Calculations on scandium gallium aluminum nitride (Sc2GaAlN4) [P2/m] (-1% uniaxial deformation along [100]) with B3PW91 yield a theoretical VBM–CBM gap of 2.57 eV.
With mBJ, we obtain for LaSbAs2O8 [I-4] a theoretical VBM–CBM gap of 3.86 eV.
Calculations on intermetallic NbNiCo4 [F-43m] with HSEsol yield a theoretical VBM–CBM gap of 0.00 eV.
With HISS, we obtain for intermetallic CuSn4 [Ccce] a theoretical VBM–CBM gap of 0.00 eV.
Calculations on InAlGaAs2Sb [Cm] with PBEsol+D3(BJ) yield a theoretical VBM–CBM gap of 0.00 eV.
With hybrid DFT (HSE06), we obtain for magnesium vanadium aluminum carbide (MgV4AlC2) [P-6m2] a theoretical VBM–CBM gap of 0.00 eV.
With PBEsol+D3(BJ), we obtain for barium zinc hydride (Ba2ZnH6) [P-3m1] (+2.4% (0001) biaxial strain) a theoretical VBM–CBM gap of 1.23 eV.
Calculations on Pb4SnSSe4 [R3m] with revPBE0 yield a theoretical VBM–CBM gap of 1.22 eV.
With hybrid DFT (HSE06), we obtain for Ag2O [Imma] a theoretical VBM–CBM gap of 0.88 eV. Measurements on Ag2O (Pn-3m) find a band gap of 1.2 eV (approximate value).
Calculations on chalcostibite copper antimony disulphide with hybrid DFT (HSE06) yield a theoretical VBM–CBM gap of 1.60 eV. In experiments on it, the band gap is 1.5 eV (approximate).
Calculations on intermetallic CdSc3Ag2 [P4/mmm] with hybrid DFT (HSE06) yield a theoretical VBM–CBM gap of 0.00 eV.
With HISS+SOC, we obtain for intermetallic MgSc2Hf [Cmmm] a theoretical VBM–CBM gap of 0.00 eV.